compound; case; method; remark; result
amorphous SiO2 surface with an OH density of 4.1 nm⁻²; "tetrakis(dimethylamido)titanium adsorbed on a full inhibitor layer of bis(dimethylamino)dimethylsilane (bound by SiMe2(NMe2)2 + H* → SiC4H12N* + C2H7N; 2.1 per nm²), less one molecule per cell,, 1.45 nm² cell"; transition-state theory on HSE06-D3(BJ)//r2SCAN+rVV10; "not checked against measurements; one patch of a glass that a learned potential made; the reference layer relaxed to a lower form; the slab has a lower form; with estimated vibrations"; "Arrhenius activation energy of molecular desorption at 250 °C 0.70 eV; log10 of the molecular desorption rate constant in s⁻¹ at 150 °C 10.5; log10 of the molecular desorption rate constant in s⁻¹ at 250 °C 12.1"
amorphous Si3N4 with 4.3 NH2 and 4.3 NH per nm²; TaCl5 adsorbed, 1.16 nm² cell; transition-state theory on HSE06-D3(BJ)//r2SCAN+rVV10; "not checked against measurements; includes a surface proton's move; one patch of a glass that a learned potential made; the slab has a lower form"; "Arrhenius activation energy of molecular desorption at 250 °C 2.20 eV; log10 of the molecular desorption rate constant in s⁻¹ at 150 °C -7.8; log10 of the molecular desorption rate constant in s⁻¹ at 250 °C -2.8; log10 of the molecular desorption rate constant in s⁻¹ at 350 °C 0.6; log10 of the molecular desorption rate constant in s⁻¹ at 450 °C 3.0"